DFT results

* α-cristobalite SiO2(101) with 4.9 single silanols per nm², band of the bend of CH bonded to two C and Ru (the 2nd highest in wavenumber of 5 such; one mode per cell) at the reacting site before the step O-Ru(C5H5)* + H2O → O-Ru(OH)* + CpH (earlier: RuCp2 binds at O-H and loses Cp as CpH), 1.6 nm² cell: PBEsol (remark: not checked against measurements; rough, from few k-points) infrared intensity (per cell, summed over both in-plane directions) 0.1 km/mol